DFT results

When the reaction Ru(C6H6)(chd)* → Ru(chd)* + C6H6* on Ru(0001) (chd: 1,3-cyclohexadiene) is calculated with harmonic transition-state theory on rev-vdW-DF2 (remark: this method missed its lab check on barriers; the path may rise further; only an estimate, as no saddle converged), the log10 k_fwd (s⁻¹) at 200 °C is 1.2, the log10 k_fwd (s⁻¹) at 300 °C is 3.2, the log10 k_fwd (s⁻¹) at 400 °C is 4.6, the lg(k_rev/s⁻¹) at 300 °C, site-normalised, unit coverages is -19.4 and the log10 of the reactive uptake coefficient per gas-surface collision at T = 300 °C is 0.0. We ran harmonic transition-state theory on r2SCAN+rVV10//rev-vdW-DF2 on the elementary step SiH₂Cl₂* + * → SiHCl₂* + H* on Mo(321) (remark: the same calculation in rev-vdW-DF2 missed its lab check on barriers; it probably has a faster way to split; the saddle is mainly another motion than the bond's breaking; further bonds break past the saddle) and found that its log10 k_fwd (s⁻¹) at 200 °C is 12.2, its log10 k_fwd (s⁻¹) at 300 °C is 12.4, its log10 k_fwd (s⁻¹) at 400 °C is 12.4, its lg(k_rev/s⁻¹) at 300 °C, site-normalised, unit coverages is -14.5 and its log10 of the reactive uptake coefficient per gas-surface collision at T = 300 °C is 0.0. When the elementary step CH₃OH* + * → CH₃* + OH* on Ir(111) is calculated with harmonic transition-state theory on rev-vdW-DF2 (remark: this method missed its lab check on barriers), the log10 k_fwd (s⁻¹) at 200 °C is -8.6, the log10 k_fwd (s⁻¹) at 300 °C is -4.7, the log10 k_fwd (s⁻¹) at 400 °C is -2.0, the lg(k_rev/s⁻¹) at 300 °C, site-normalised, unit coverages is -5.9 and the log10 of the reactive uptake coefficient per gas-surface collision at T = 300 °C is -15.4. When the elementary step CH₂CHC* + * → CHCHC* + H* on Rh(111) is calculated with harmonic transition-state theory on r2SCAN+rVV10//rev-vdW-DF2 (remark: the same calculation in rev-vdW-DF2 missed its lab check on barriers; the slab's lower magnetic state isn't used), the log10 k_fwd (s⁻¹) at 200 °C is 9.1, the log10 k_fwd (s⁻¹) at 300 °C is 9.8, the log10 k_fwd (s⁻¹) at 400 °C is 10.3 and the lg(k_rev/s⁻¹) at 300 °C, site-normalised, unit coverages is 8.0.